Computed values

crystal & case & method & remark & average O-Sn back-bond ICOHP before surface modification (bonds that stay intact, surface O that receives 1 added H) [eV] & final-state average ICOHP of the unbroken back bonds to Sn of surface O atoms having 1 added H neighbours [eV] \\
\hline
previously adsorbate-free (110) face of rutile-structure SnO$_{2}$ loaded with 0.8 HBr per square nanometer & 1.29 nm² cell & r2SCAN+rVV10 & from a provisional projection; sensitive to the slab's thickness & -6.07 & -4.14 \\